Computed values

InP, Fe_In, net charge -1, electron spin 2, approximately tetragonal D2d symmetry by PBEsol on HSE06 geometries (remark: a mean over unlike nuclei or directions; another electronic state than HSE06's) -> total spin population on the Fe atoms 3.30 electrons, total spin population on the In atoms 0.21 electrons, total spin population on the P atoms 0.48 electrons
amorphous multicomponent oxide with In, Ga and Zn cations in a mole ratio of 5:1:6, Ga atom (neighbours O at 1.84, 1.88, 1.88, 2.00 and 2.08 Å; nearest metal Zn at 2.98 Å), pristine structure from quench run 5 by r²SCAN (remark: not checked against measurements; a learned potential made the glass) -> Ga 1s binding energy shift in the initial-state approximation, relative to the Ga mean in the pristine film -0.33 eV
Ge (Fd3̄m, No. 227), cleavage along a (111) plane doped with Sn at Ge sites, 1 Sn per 4 primitive in-plane unit cells (planar density 1.79 × 10¹⁴ cm⁻²), electrically neutral cell, fracture plane between layers initially 2.46 Å apart by r²SCAN (remark: not checked against measurements; less certain, as the guest may lift the face's reconstruction) -> change in relaxed work of separation per Sn atom (bulk-to-surface segregation energy, negative if embrittling) -0.43 eV, relaxed (W_sep − W_sep,pure)/W_sep,pure -5.2 %, ideal work of separation to form two relaxed surfaces 2.21 J m-2
AlH₂Cl on Al-terminated D0₂₃-ZrAl₃(110) by optB88-vdW//rev-vdW-DF2 (remark: the same calculation in rev-vdW-DF2 missed its lab check) -> surface binding energy of the adsorbate, Eb (negative if bound) -2.09 eV, reaction energy of formation from solid aluminum, gaseous HCl and gaseous H₂ -2.48 eV
4H-SiC, pair made of a chlorine atom occupying a carbon lattice site and a vanadium atom occupying a silicon lattice site, 4H polytype, charge 0, spin 1, on the quasi-cubic site of C and the quasi-cubic site of Si, about Cs symmetry, nucleus: Si with 4 C at 1.84 to 1.93 Å, 2.7 Å from the atom with the most spin, mean of 2 alike by PBEsol on HSE06 geometries -> ∫(ρ↑ − ρ↓) dV over the atom's Voronoi cell 0.025 electrons
monoanion [Ca(SO₄)(OH)(H₂O)₅]⁻ in water solution, pentagonal bipyramidal, singlet, ligand bound by 1 sulfuryl O; ligand, in any protonation state: sulfate by ωB97M-V/SMD//B3LYP-D4 with 12 explicit outer waters -> total charge on the outer waters from IAO population analysis -0.22 e
Si₃Ge (P-4m2 phase) in which phosphorus substitutes for 1.04% of the silicon (3.8×10²⁰ P atoms per cubic centimeter), ordered alloy, q = 0 dopants in a periodic supercell, 4 Si first neighbours, undoped-host r2SCAN lattice parameters, -42m site symmetry, scalar-relativistic by r²SCAN (remark: not checked against measurements; another form is close in energy, and other methods may prefer it) -> energy of the conduction valley at 0.33 of the way from Γ to Z relative to the band edge in the undoped host 0.189 eV, doping-induced change in the separation from the CB minimum of the conduction valley at 0.33 along Γ→Z -0.018 eV
wurtzite AlN (P63mc), O on N's site next to Zr on Al's site, charge -1, spin 1/2, about Cs symmetry, nucleus: Al with 4 N at 1.87 to 1.89 Å, 2.95 Å from the atom with the most spin, mean of 2 alike by r2SCAN on HSE06 geometries -> ∫(ρ↑ − ρ↓) dV over the atom's Voronoi cell 0.030 electrons
Mg/Hf co-substituted AlN in the layered hexagonal phase, kept flat, with cation-site fractions of 16.7% and 16.7%, respectively, +2% biaxial strain relative to the wurtzite phase's (0001) plane, one Al₃₂Mg₈Hf₈N₄₈ SQS cell by r2SCAN+rVV10 (remark: not checked against measurements) -> unit-cell edge length a 3.301 Å, lattice constant c 4.415 Å
As vacancy near the As-terminated GaAs(001)/Al₂O₃ interface, 3.6 Å into the GaAs from interface 1, the upper As-terminated (001) face of GaAs against Al2O3, at a site bonded to 4 Ga by HSE06 (remark: one site in one model; one charge is only metastable; the defect moves or rebonds away from this site; not converged with the cell's size; this method missed its lab check) -> -1/-2 CTL relative to the GaAs VBM 1.26 eV, (-1/-2) charge transition level below the CBM of GaAs -0.01 eV, thermodynamic transition level ε(-1/-2) relative to the valence band maximum of amorphous Al₂O₃ 5.22 eV, E_CBM(a-Al₂O₃) − ε(-1/-2) 0.22 eV
unsupported 8-cation-layer HfO₂ (201) slab cleaved from the antipolar Pbca phase, Miller indices referred to a 10.0 × 5.2 × 5.0 Å cell, 3 H₂O adsorbed per 74 Å² surface cell on each side by one-shot HSE06 on r2SCAN+rVV10 orbitals and geometries (remark: not checked against measurements; sensitive to the arrangement of H; the k-mesh can miss a band edge) -> depth of the bulk conduction band minimum below the higher of the two surface vacuum levels 1.99 eV, electron affinity χ of the lower-E_vac face, referenced to the bulk conduction band minimum 1.63 eV
Sb₂Te₃, knocked-on antimony atom, tetradymite structure, PKA bonded to 6 Te, 140-atom supercell at 0 K, r2SCAN+rVV10 lattice, recoil along [-1 0.39 0.61 0.14], 19° from the nearest bond direction, impact parameter 1.0 Å with the Te atom 2.8 Å ahead, single trajectory at 20.6 eV recoil energy by r2SCAN molecular dynamics -> number of antimony vacancies remaining 0.00, number of tellurium vacancies remaining 0.00, number of surviving interstitials, off-site atoms and antisites 2, like-atom replacement count 0.00, final PKA distance d_final from its starting site 3.1 Å